MEAM (force field) run on monoclinic Pd3Cu7 in C2/m finished: K_0 = 162 GPa